Computed values

| Compound | Symmetry | Method | Remark | Heat of formation [eV/atom] |
|---|---|---|---|---|
| Sb2Si3S9 | P6_3/m, No. 176 | LAK | doubtful: it includes the strain energy of another functional's geometry | -0.54 |